O-modified Pt(111) surface, 0.25 ML O in fcc hollows, (2×2) periodicity, etch step *Pt + *OH + HCl(g) → *Pt-Cl + H2O(g) (HCl turning OH into H2O; once the site has reacted with 1 HCl), lateral cell area of 1.07 nm²
functional: r²SCAN+rVV10
remark: its electronic state is in doubt
length of the new Pt-Cl bond in the product: 2.28 Å